| compound | system | theory | remark | E(-1/-2) − E_V, with E_V of In0.5Ga0.5As [eV] |
|---|---|---|---|---|
| an In vacancy near the interface of Al2O3 on As-terminated In0.5Ga0.5As(001) | 2.3 Å into the In0.5Ga0.5As from interface 2, the lower As-terminated (001) face of In0.5Ga0.5As against Al2O3, at a site bonded to 4 As | TASK | one site in one model; a metastable level in HSE06; the defect moves or rebonds away from this site; includes a wider rearrangement of the stack; the same calculation in HSE06 missed its lab check | 0.21 |